Computed values

Crystal  Case  Functional  Ru-Ru bond length (min) [angstrom]  Largest bond length d(Ru–Ru) [angstrom]  Substrate–adsorbate bond distance d(Ru–O) [angstrom]
Ru(0001) surface with a 1/4 ML p(2×2) oxygen adlayer in hcp hollow sites  surface Ru atom (bonded to 9 Ru, and to O of the adsorbate; 1.2 Å below the adsorbate-free surface's top heavy atom) beside intact adsorbed BuPO3H2, θ = 0.57 nm⁻²  r²SCAN+rVV10  2.56  2.72  2.08